Computed values

Formula  Symmetry  Case  experiment  Theory  Remark  Result
PdZrWSe6  -  neutral W-on-Se antisite (site 3 of 6) in a sheet, 27-atom cell  -  LDA  -  density of states within about 0.4 eV of the Fermi level 0.338 states/eV per atom
Zr2Ta4Mo2SiGe3  C2  -  -  PBEsol  -  formation energy -0.41 eV per atom
NZn3Zr3  Fd-3m  -  -  r2SCAN+SOC  doubtful: it includes the strain energy of another functional's geometry  formation energy -0.85 eV per atom
ReSSe3W  Pmn2_1  two-dimensional structure, 2-layer stack  -  r2SCAN+D3(BJ)  doubtful: the cells may differ in a second way, such as a distortion that only some of them made, so their differences needn't come from the stated change  work function 4.36 eV
CoPd  P-6m2  (11-20) surface plane, 6.6-Å-thick slab  bulk Pd0.5Co0.5 (alloy): band gap 0 eV (metallic, no gap)  r2SCAN  -  calculated band gap 0.00 eV
C3Nb2Ti2  C2/m  (001) surface plane, 10.5-Å-thick slab  -  r2SCAN  -  surface energy 2.57 J/m²
Cu4La3Zn7  C2/m  neutral La(Cu) (9-fold site), 28-atom supercell  -  r2SCAN  -  density of states within about 0.4 eV of the Fermi level 0.554 states/eV per atom
Au4Nb  -  (0001) surface slab, roughly 12 Å in thickness, a {111} face of the cubic parent, outermost gold substituted with mercury  -  HSE06  -  calculated band gap 0.00 eV
PtSeTe  P21/m  (010) surface, 5.9 Å film  -  mBEEF  -  work function 5.39 eV
V8W  I4/mmm  (101) surface plane, 8.5-Å-thick slab  -  HSE06  -  density of states within about 0.2 eV of the Fermi level 0.924 states/eV per atom
Ca4CdCu3O8  I4/mmm  -  -  MACE-MPA-0 (machine-learned potential)  -  formation energy -1.89 eV per atom
CGeV2  R3m  (11-20) surface plane, 7.4-Å-thick slab  -  PBEsol  -  work function 4.08 eV
ZrTaSi  I4/mmm  (001) surface, 21.9 Å film  -  r2SCAN+SOC  -  surface energy 1.87 J/m²
ordered CoTeCl0.5Br0.5  Pmm2  two-dimensional structure, 1-layer-thick film  -  rVV10  doubtful  work function 6.22 eV
Mo5V2  C2/m  (001) surface plane, 13.6-Å-thick slab  -  PBEsol  -  work function 3.82 eV
Ta6VFe  I4/mmm  neutral Fe vacancy, 32-atom cell  -  HSE06  -  density of states within about 0.4 eV of the Fermi level 0.842 states/eV per atom
MnNi5Pt6  P2/m  (001) surface plane, 6.5-Å-thick slab  -  PBEsol  -  net magnetic moment 0.73 μB per atom
Zr  Fm-3m  neutral Zr vacancy, 27-atom cell, from the pure elements  Zr (β (bcc), Im-3m): vacancy formation energy 1.75 eV  PET-OMAD-S (machine-learned potential)  -  formation energy 1.82 eV
GaN6Sc4Y  P3m1  -  -  PBEsol  doubtful: it relaxed to a cell whose proportions differ from the given one's by over 8%  volume 11.4 Å³ per atom
AsFeSe  P2_1/c  -  -  SevenNet-l3i5 (machine-learned potential)  -  formation energy -0.36 eV per atom
AsBeGeP  I2_12_12_1  neutral Ge(P), vs. pure elements, 64 atoms/cell  -  LDA  doubtful: it includes the strain energy of another functional's geometry  formation energy 1.26 eV
CdTe6Zn5  P3m1  neutral Zn(i), vs. pure elements, 36 atoms/cell  -  PBEsol  -  formation energy 1.71 eV
ordered Mg0.5Hg0.5SiP2  I-4  Ag(Mg), 1-in-8 replacement  -  r2SCAN  -  substitution energy 2.27 eV
Cl7Mo2O2Tl  P-1  neutral Mo(i), vs. pure elements, 24 atoms/cell  -  WC  doubtful: it includes the strain energy of another functional's geometry  formation energy 1.22 eV
As5Ga6P  Pm  Bi(As) (site 3 of 5), 1-in-10 replacement  -  PET-OMat-S (machine-learned potential)  -  substitution energy 1.27 eV
GeHf3O8  I-42m  Ga(Ge), 1-in-4 replacement  -  r2SCAN  -  substitution energy 1.93 eV
ordered CaHf0.5Zr0.5Sb2  P2/m  neutral Hf(Zr), 32-atom supercell  -  HSE06  -  density of states within about 0.4 eV of the Fermi level 0.160 states/eV per atom
Mg2Sr3  P4/mmm  (110) surface plane, 11.8-Å-thick slab  -  HSE06  doubtful: it includes the strain energy of another functional's geometry  surface energy 0.45 J/m²
InB2P2As  P3m1  -  -  LDA  doubtful: it includes the strain energy of another functional's geometry  formation energy 0.12 eV per atom
Al5NiRu4  P4/mmm  (101) surface plane, 11.7-Å-thick slab  -  PBEsol  -  density of states within about 0.2 eV of the Fermi level 0.750 states/eV per atom
Ti2GaC MAX phase  P63/mmc  (11-20) surface, 7.6 Å film  -  MGGAC  -  density of states within about 0.2 eV of the Fermi level 0.693 states/eV per atom
AgRu  R-3m  (11-20) surface plane, 9.5-Å-thick slab  -  CHGNet 0.3.0 (machine-learned potential)  -  surface energy 0.94 J/m²